Computed values

formula & case & functional & remark & log10 of the net turnover frequency in s⁻¹ at 150 °C, neglecting competing reactions & log10 of the net turnover frequency in s⁻¹ at 250 °C, neglecting competing reactions & log10 of the net turnover frequency in s⁻¹ at 350 °C, neglecting competing reactions \\
\hline
hydroxylated h-La$_2$O$_3$(0001) with 10.0 OH nm⁻² & reaction [C6H5N]H* + Hf(NMe2)4 → [C6H5N]Hf(NMe2)3* + HNMe2 (Hf(NMe2)4 = tetrakis(dimethylamido)hafnium) at a full inhibitor layer of aniline (bound by aniline + OH* → C6H6N* + H2O; 3.3 per nm²), less one molecule per cell,, 1.20 nm² cell, gas at 10 Pa & transition-state theory on optB88-vdW//r2SCAN+rVV10 & not checked against measurements; the slab has a lower form; the surface has many forms, and lower ones may exist; with estimated vibrations & -5.7 & -5.6 & -5.8 \\